{"compound": "amorphous In-Ga-Zn oxide (In:Ga:Zn = 1:3:2)", "system": "O atom (bonded to 1 In, 1 Ga and 2 Zn; 3.18 Å from the defect) at an O vacancy (charge +2; the missing O was bonded to 1 In and 2 Ga; nearest metals Ga at 2.4 Å, In at 2.5 Å, Ga at 2.5 Å, Zn at 2.9 Å and Zn at 3.3 Å)", "method": "LAK on r²SCAN geometries", "remark": "such values missed their lab check; a learned potential made the glass", "¹⁷O quadrupolar coupling constant C_Q [MHz]": 2.14}